hybrid DFT (HSE06) gives C on O's site near the interface of amorphous SiO$_2$ on amorphous InGaZnO$_4$ (model 2) (6.6 Å into the amorphous InGaZnO4 from interface 1) (remark: one site in one model; a metastable level; the glass itself may hold the carrier; includes a wider rearrangement of the stack; this method missed its lab check) a thermodynamic charge-state transition energy (+1/0) measured from the valence band top of amorphous InGaZnO$_4$ of 2.25 eV. HISS gives C on O's site in β-Ga2O3 in C2/m (on the O site with 3 Ga neighbours at a mean 1.87 Å, net spin 0 μB at charge 0 and 1 μB at charge -1) (remark: from an extrapolated curve; such values missed their lab check) a Franck–Condon relaxation energy in charge state -1 after a vertical transition from charge state 0 of 3.54 eV. ωB97X-D3(BJ) predicts that gaseous BMe2Cl (name: chlorodimethylborane) has a Hirshfeld charge q(B) of 0.19 e, a sum of Hirshfeld atomic charges within each CH3 ligand of -0.05 e and a Hirshfeld charge q(Cl) of -0.09 e. DFT (PBEsol) predicts that wurtzite Al0.67Sc0.33N with La on 16.7% of the cation sites ((0001) film at +1% biaxial strain, one quasi-random Al24Sc16La8N48 cell, lowest unconstrained path found for polarization reversal in 48 formula units) (remark: not checked against measurements) has a switching barrier E$_b$ of 28.3 meV per formula unit.